Calculated properties

Task: estimate the r2SCAN+rVV10 result for the band of the wag of GeH2 bonded to two Ge (one mode per cell) at the reacting site after the step Ge2H6(g) → Ge2H5* + H* (at the two atoms of one dimer (bare Ge and bare Ge)) on otherwise H-terminated Si(001)-2×1 (cell covering 2.4 square nanometres) (remark: the product may have lower forms).
Answer: proportion of the band due to the named motion 74 %

Q: What does r2SCAN+rVV10 give for the band of the bend of CH bonded to two C and Ru (mixed with the Si-O stretch of OH bonded to Ru and Si; the 5th highest in wavenumber of 5 such; 6 modes per cell) at the reacting site before the step O-Ru(C5H5)* + H2O + H2O → O-Ru(OH)* + CpH + H2O (earlier: RuCp2 binds at O-H and loses Cp as CpH) on α-cristobalite SiO2(101) with 4.9 single silanols per nm² (1.6 nm² cell)?
A: The proportion of the band due to the named motion is 72 %.